Simulation summary

formula & case & functional & remark & result \\
\hline
Mo(110), with half a layer of O in threefold hollows (2×1) & reaction [C6H5N]H* + Ru(EtCp)2 → [C6H5N]Ru(EtCp)* + EtCpH (Ru(EtCp)2 = bis(ethylcyclopentadienyl)ruthenium) at a full inhibitor layer of aniline (bound by aniline → C6H6N* + ½ H2; 3.9 per nm²), less one molecule per cell,, 1.82 nm² cell & rev-vdW-DF2//r2SCAN+rVV10 & not checked against measurements; from a constrained structure, not a true saddle & energy of the transition state with respect to the separated reactants 4.10 eV; activation barrier from the adsorbed state 4.72 eV \\
amorphous Si3N4 with 4.3 NH2 and 4.3 NH per nm², carrying the product of RuCpEt(CO)2 → RuC9H10O2* (with new covalent bonds) & H2 adsorbed, lateral cell area 1.16 nm², under 10 Pa of gas & transition-state theory on rev-vdW-DF2//r2SCAN+rVV10 & not checked against measurements; one patch of a glass that a learned potential made; the reference surface relaxed to a lower form; the slab has a lower form & log10 of the equilibrium fractional coverage by the intact molecule at 250 °C, ignoring reactions -7.9 \\